Calculated properties

DFT-PBEsol gives a (001)-oriented surface of Fe$_2$CoO$_3$ (iron cobalt oxide) (I4/mmm, #139) (film thickness 12.6 Å) a mean nearest-neighbour distance of 2.071 Å, a film thickness (nucleus to nucleus) of 10.78 Å and a smallest interatomic separation of 2.004 Å.
DFT-PBEsol gives a (110)-oriented indium(III) phosphide surface (film thickness 8.3 Å) a mean nearest-neighbour distance of 2.520 Å, a film thickness (nucleus to nucleus) of 6.730 Å and a smallest interatomic separation of 2.509 Å.
DFT (LDA) gives a (0001)-oriented t-tellurium surface (film thickness 15.9 Å) a mean nearest-neighbour distance of 2.843 Å and a film thickness (nucleus to nucleus) of 13.10 Å.
DFT-PBEsol predicts that a (010)-oriented InGaPAs surface (Pm, #6) (film thickness 6.1 Å) has a mean nearest-neighbour distance of 2.420 Å, a film thickness (nucleus to nucleus) of 4.815 Å and a smallest interatomic separation of 2.330 Å.